DFT results

| formula | space group | theory | result |
|---|---|---|---|
| C23H29O4P | P1, No. 1 | r2SCAN+rVV10 | 2p orbital population per O atom (occupied states) 4.7; band center ε_2p − E_VBM of occupied O states -2.74 eV |
| Th3AmO8 | R-3m, No. 166 | r²SCAN | 5f orbital population per Am atom (occupied states) 5.8; band center ε_5f − E_VBM of occupied Am states -1.45 eV; 2p orbital population per O atom (occupied states) 4.7; band center ε_2p − E_VBM of occupied O states -2.82 eV |
| Ni2ZnGe | P4/mmm, No. 123 | r²SCAN | 3d orbital population per Ni atom (occupied states) 9.0; nickel 3d band centre (filled states only, Fermi level at zero) -2.10 eV; 3d orbital population per Zn atom (occupied states) 10; zinc 3d band centre (filled states only, Fermi level at zero) -7.78 eV; 4s orbital population per Ge atom (occupied states) 1.5; germanium 4s band centre (filled states only, Fermi level at zero) -9.93 eV |
| Ce2NiGa10 | I4/mmm, No. 139 | r²SCAN | 5d orbital population per Ce atom (occupied states) 2.1; cerium 5d band centre (filled states only, Fermi level at zero) -2.95 eV; 4f orbital population per Ce atom (occupied states) 1.2; cerium 4f band centre (filled states only, Fermi level at zero) -0.52 eV; 3d orbital population per Ni atom (occupied states) 8.9; nickel 3d band centre (filled states only, Fermi level at zero) -2.27 eV |
| Ca8IrIn2 | C2/m, No. 12 | r²SCAN | 5d orbital population per Ir atom (occupied states) 8.8; iridium 5d band centre (filled states only, Fermi level at zero) -1.90 eV; 5s orbital population per In atom (occupied states) 1.7; indium 5s band centre (filled states only, Fermi level at zero) -5.20 eV; 5p orbital population per In atom (occupied states) 3.8; indium 5p band centre (filled states only, Fermi level at zero) -1.12 eV |
| Ba2YF7 | P2_1/c, No. 14 | r²SCAN | 5p orbital population per Ba atom (occupied states) 5.9; band center ε_5p − E_VBM of occupied Ba states -8.19 eV; 4d orbital population per Y atom (occupied states) 1.0; band center ε_4d − E_VBM of occupied Y states -1.75 eV; 2p orbital population per F atom (occupied states) 5.7; band center ε_2p − E_VBM of occupied F states -1.05 eV |
| Mg4Ag2Zn3 | P-3m1, No. 164 | r²SCAN | 4d orbital population per Ag atom (occupied states) 9.9; silver 4d band centre (filled states only, Fermi level at zero) -5.69 eV; 3d orbital population per Zn atom (occupied states) 10; zinc 3d band centre (filled states only, Fermi level at zero) -7.79 eV |
| BaPd4BiP2 | P4/mmm, No. 123 | r²SCAN | 6p orbital population per Bi atom (occupied states) 3.1; bismuth 6p band centre (filled states only, Fermi level at zero) -3.65 eV; 3p orbital population per P atom (occupied states) 3.9; phosphorus 3p band centre (filled states only, Fermi level at zero) -3.67 eV |
| La2PdGa3Ge4 | P-4m2 | r²SCAN | 5d orbital population per La atom (occupied states) 2.0; lanthanum 5d band centre (filled states only, Fermi level at zero) -2.96 eV; 4f orbital population per La atom (occupied states) 0.2; lanthanum 4f band centre (filled states only, Fermi level at zero) -1.62 eV; 4d orbital population per Pd atom (occupied states) 9.3; palladium 4d band centre (filled states only, Fermi level at zero) -3.47 eV |
| Sc2Fe3Al9 | C2/c, No. 15 | r²SCAN | 3d orbital population per Sc atom (occupied states) 2.0; scandium 3d band centre (filled states only, Fermi level at zero) -1.85 eV; 3d orbital population per Fe atom (occupied states) 7.0; iron 3d band centre (filled states only, Fermi level at zero) -1.88 eV; 3p orbital population per Al atom (occupied states) 2.3; aluminum 3p band centre (filled states only, Fermi level at zero) -3.52 eV |
| Ba5PbS6 | C2/m, No. 12 | r2SCAN+rVV10 | 5p orbital population per Ba atom (occupied states) 6.0; band center ε_5p − E_VBM of occupied Ba states -11.63 eV; 6s orbital population per Pb atom (occupied states) 2.0; band center ε_6s − E_VBM of occupied Pb states -6.41 eV; 6p orbital population per Pb atom (occupied states) 1.6; 3p orbital population per S atom (occupied states) 5.3 |
| KOsTeO6 | P312 | r²SCAN | 3p orbital population per K atom (occupied states) 6.0; band center ε_3p − E_VBM of occupied K states -11.77 eV; 5d orbital population per Os atom (occupied states) 5.2; band center ε_5d − E_VBM of occupied Os states -4.27 eV; 5s orbital population per Te atom (occupied states) 0.8; band center ε_5s − E_VBM of occupied Te states -10.29 eV |